Calculated properties

Y4SnPTe2 (Imma), C2/m order with 62% unlike pairs by HSE06 (remark: doubtful: it includes the strain energy of another functional's geometry) → relative energy vs. the P2/m ordering with 46% heteroatomic pairs 75.22 meV atom⁻¹
orthorhombic BaSr₂MgTe₄ (No. 74) by LDA (remark: doubtful: it includes the strain energy of another functional's geometry) → relative energy vs. the P2/m ordering with 46% heteroatomic pairs 0.04 meV atom⁻¹
orthorhombic Tl₂YBiS₄ (No. 74) by r2SCAN (remark: doubtful: it includes the strain energy of another functional's geometry) → relative energy vs. the P2/m ordering with 46% heteroatomic pairs 145.7 meV atom⁻¹
orthorhombic ordered SrHf₀.₅Zr₀.₅P₂ (No. 65), P2/m order with 62% unlike pairs by MACE-MPA-0 (machine-learned potential) → relative energy vs. the P2/m ordering with 46% heteroatomic pairs 356.5 meV atom⁻¹